Simulation summary

r²SCAN predicts that WIr2Ag intermetallic (P4/mmm) has an elastic stiffness constant C13 of 168.7 GPa, an elastic stiffness constant C33 of 307.2 GPa, an elastic stiffness constant C44 of 104.1 GPa, a direction-averaged Drude plasma frequency of 7.157 eV, an intraband plasma frequency ω_p (E ∥ ab) of 7.771 eV and an unscreened plasma frequency along c of 5.735 eV. GGA-PBEsol predicts that TiSnC2 (titanium tin carbide) (P-4m2) has an elastic stiffness constant C13 of 117.3 GPa, an elastic stiffness constant C33 of 199.4 GPa, an elastic stiffness constant C44 of 58.25 GPa, an isotropic Poisson ratio (VRH) of 0.341, a polycrystalline longitudinal elastic wave velocity v_l of 6.332 km s⁻¹ and a polycrystalline transverse sound velocity of 3.111 km s⁻¹. GGA-PBEsol gives BeHgS2 (beryllium mercury sulfide) (R3m) ([0001] axis strained uniaxially by +2.4%) an elastic stiffness constant C13 of 46.29 GPa, an elastic stiffness constant C33 of 171.2 GPa, an elastic stiffness constant C44 of 30.05 GPa, a strain energy E_s of 4.497 meV per atom, a uniaxial stress (+ tensile, − compressive) of 3.234 GPa and an isotropic Poisson ratio (VRH) of 0.303. GGA-PBEsol gives C2SiTa (P3m1) an elastic stiffness constant C13 of 118.0 GPa, an elastic stiffness constant C33 of 391.6 GPa, an elastic stiffness constant C44 of 68.68 GPa, a direction-averaged Drude plasma frequency of 3.866 eV, an intraband plasma frequency ω_p (E ∥ ab) of 3.766 eV and an unscreened plasma frequency along c of 4.058 eV. GGA-PBEsol gives CHfNTi (P3m1) an elastic stiffness constant C13 of 80.06 GPa, an elastic stiffness constant C33 of 653.8 GPa, an elastic stiffness constant C44 of 11.02 GPa, a direction-averaged Drude plasma frequency of 4.058 eV, an intraband plasma frequency ω_p (E ∥ ab) of 3.723 eV and an unscreened plasma frequency along c of 4.657 eV. GGA-PBEsol gives TiW2 intermetallic (I4/mmm) an elastic stiffness constant C13 of 166.8 GPa, an elastic stiffness constant C33 of 343.4 GPa, an elastic stiffness constant C44 of 49.60 GPa, a direction-averaged Drude plasma frequency of 6.401 eV, an intraband plasma frequency ω_p (E ∥ ab) of 7.127 eV and an unscreened plasma frequency along c of 4.618 eV. GGA-PBEsol predicts that TiAgCuRu (P4mm) has an elastic stiffness constant C13 of 121.0 GPa, an elastic stiffness constant C33 of 248.3 GPa, an elastic stiffness constant C44 of 70.18 GPa, a direction-averaged Drude plasma frequency of 3.315 eV, an intraband plasma frequency ω_p (E ∥ ab) of 3.120 eV and an unscreened plasma frequency along c of 3.674 eV. r²SCAN gives AlIrAgCu intermetallic (P3m1) an elastic stiffness constant C13 of 98.42 GPa, an elastic stiffness constant C33 of 276.0 GPa, an elastic stiffness constant C44 of 47.78 GPa, a direction-averaged Drude plasma frequency of 6.357 eV, an intraband plasma frequency ω_p (E ∥ ab) of 6.571 eV and an unscreened plasma frequency along c of 5.906 eV. GGA-PBEsol gives ordered Ga0.5Al0.5N (P3m1) (ε_biax = +2.4% in the (0001) plane) an elastic stiffness constant C13 of 86.28 GPa, an elastic stiffness constant C33 of 326.3 GPa, an elastic stiffness constant C44 of 101.8 GPa, a strain energy E_s of 16.10 meV per atom, an average in-plane stress (tensile positive) of 9.708 GPa and an isotropic Poisson ratio (VRH) of 0.233. GGA-PBEsol predicts that TaWGe (tantalum tungsten germanide) (P3m1) has an elastic stiffness constant C13 of 158.3 GPa, an elastic stiffness constant C33 of 280.0 GPa, an elastic stiffness constant C44 of 78.41 GPa, a direction-averaged Drude plasma frequency of 4.459 eV, an intraband plasma frequency ω_p (E ∥ ab) of 4.482 eV and an unscreened plasma frequency along c of 4.412 eV. GGA-PBEsol predicts that Al2As2InP (I-4m2) has an elastic stiffness constant C13 of 54.75 GPa, an elastic stiffness constant C33 of 99.45 GPa, an elastic stiffness constant C44 of 45.99 GPa, an isotropic Poisson ratio (VRH) of 0.284, an empirically predicted hardness H_V of 5.398 GPa and a polycrystalline longitudinal elastic wave velocity v_l of 5.382 km s⁻¹. GGA-PBEsol predicts that AlBPSb (P3m1) has an elastic stiffness constant C13 of 33.84 GPa, an elastic stiffness constant C33 of 224.2 GPa, an elastic stiffness constant C44 of 40.86 GPa, an isotropic Poisson ratio (VRH) of 0.238, an empirically predicted hardness H_V of 8.747 GPa and a polycrystalline longitudinal elastic wave velocity v_l of 6.415 km s⁻¹. GGA-PBEsol gives CaMg2N2 (calcium magnesium nitride) (P-3m1) an elastic stiffness constant C13 of 56.02 GPa, an elastic stiffness constant C33 of 175.1 GPa, an elastic stiffness constant C44 of 92.98 GPa, an isotropic Poisson ratio (VRH) of 0.210, a polycrystalline longitudinal elastic wave velocity v_l of 8.430 km s⁻¹ and a polycrystalline transverse sound velocity of 5.109 km s⁻¹. GGA-PBEsol predicts that L11 CuNi has an elastic stiffness constant C13 of 116.2 GPa, an elastic stiffness constant C33 of 359.1 GPa, an elastic stiffness constant C44 of 66.09 GPa, an isotropic Poisson ratio (VRH) of 0.317, a polycrystalline longitudinal elastic wave velocity v_l of 5.730 km s⁻¹ and a polycrystalline transverse sound velocity of 2.964 km s⁻¹. GGA-PBE gives N2SiZn (P3m1) an elastic stiffness constant C13 of 76.85 GPa, an elastic stiffness constant C33 of 367.5 GPa, an elastic stiffness constant C44 of 72.17 GPa, an isotropic Poisson ratio (VRH) of 0.268, a polycrystalline longitudinal elastic wave velocity v_l of 7.850 km s⁻¹ and a polycrystalline transverse sound velocity of 4.420 km s⁻¹. GGA-PBEsol predicts that ordered Mg0.25Zn0.75Se (I-42m) has an elastic stiffness constant C13 of 50.61 GPa, an elastic stiffness constant C33 of 79.63 GPa, an elastic stiffness constant C44 of 32.91 GPa, an isotropic Poisson ratio (VRH) of 0.326, a polycrystalline longitudinal elastic wave velocity v_l of 4.389 km s⁻¹ and a polycrystalline transverse sound velocity of 2.231 km s⁻¹.